First-principles data

Crystal, Case, Theory, Remark, Absolute height of the 1st of 2 peaks in the oxygen K-edge absorption spectrum [Mb], O K-edge absorption cross section at the 2nd of 2 peaks [Mb]
amorphous form of InGaZnO₄, "O atom (neighbours Ga at 1.89 Å (which has 4 O), Ga at 2.04 Å (5 O), Zn at 2.08 Å (4 O), Zn at 2.16 Å (4 O); 3.71 Å from the defect) at an O vacancy (charge +2; the missing O was bonded to 1 Ga and 2 Zn; nearest metals Zn at 2.3 Å, Zn at 3.0 Å, Ga at 3.4 Å, Zn at 3.5 Å and Ga at 3.6 Å), 1 eV broadening, energy scale calibrated to ZnO's measured peak", r2SCAN with half a core hole, not checked against measurements; a learned potential made the glass; includes a lasting rearrangement of the glass, 1.52, 0.85